Calculated properties

Q: What does HSE06 give for zinc mercury oxide (Zn5HgO6) (No. 12)?
A: The average bond length from Zn to its 6 closest atoms is 2.169 Å.

Q: What does LDA+SOC give for ZrZnPb2 (P4/mmm) (at 1.5 GPa) (remark: doubtful)?
A: The average Fermi velocity is 5.186 10⁵ m/s.

Task: estimate the GFN1-xTB (tight binding) result for Al6P5As (No. 156) (at 0.5 GPa).
Answer: cell volume per atom 21.3 Å3/atom

Task: estimate the PBEsol+D3(BJ) result for potassium lithium bismuth antimonide (K2Li4BiSb) (No. 25) (remark: doubtful: it relaxed to a cell whose proportions differ from the given one's by over 8%).
Answer: CBM effective mass 0.19 m_e